Formula  Space group  Case  Theory  Remark  Result
AgAlTe2  I-42d  +0.8% biaxial strain in the (001) plane  rev-vdW-DF2  -  hole mass (harmonic mean over directions) 0.240 m_e; energy relative to the unstrained cell 0.512 meV/atom; mean in-plane stress, positive in tension 0.326 GPa
monoclinic LaBi3O8  Cm, monoclinic  +4.5% biaxial strain in the (100) plane, other dimensions held  PBEsol  -  hole mass (harmonic mean over directions) 2.675 m_e; energy relative to the unstrained cell 35.58 meV/atom; mean in-plane stress, positive in tension 7.522 GPa
Ge2Si  Imma  +2.25% shear strain between [001] and [100]  rev-vdW-DF2  doubtful: the gap is so narrow that the bands may be inverted  hole mass (harmonic mean over directions) 0.081 m_e
orthorhombic Sr2Ca2Bi2O  Imm2, orthorhombic  -  PBE  -  hole mass (harmonic mean over directions) 0.171 m_e
rhombohedral Ga5AlN6  R3, rhombohedral  -1.6% biaxial strain in the (0001) plane  r2SCAN  -  hole mass (harmonic mean over directions) 0.547 m_e; energy relative to the unstrained cell 8.703 meV/atom; mean in-plane stress, positive in tension -7.711 GPa
rhombohedral Rb4HgP2  R-3m, rhombohedral  -  PBEsol  -  hole mass (harmonic mean over directions) 1.779 m_e; shear modulus (Hill average) 7.67 GPa; Young's modulus (Hill average) 19.85 GPa; elastic constant C11 27.65 GPa; elastic constant C12 10.23 GPa
CsCl-type TlI  -  -  PBE  doubtful  hole mass (harmonic mean over directions) 0.521 m_e
In2GaP2As  Imm2  -  mBJ  -  hole mass (harmonic mean over directions) 0.241 m_e
GeSn2N4  P21/m  -  AM05  doubtful  hole mass (harmonic mean over directions) 4.261 m_e
monoclinic Sc3BN4  Pm, monoclinic  at 9 GPa  optB86b-vdW  -  hole mass (harmonic mean over directions) 1.063 m_e
HfZr2SiO8  C2/m  -3% uniaxial strain along [100]  MS2  -  hole mass (harmonic mean over directions) 2.793 m_e; energy relative to the unstrained cell 4.654 meV/atom; uniaxial stress, positive in tension -4.392 GPa
monoclinic LiMnO2  P2/c, monoclinic  +4.5% shear strain between [001] and [010]  PBE  doubtful: the differences between the cells may be largely numerical noise or rounding  hole mass (harmonic mean over directions) 0.859 m_e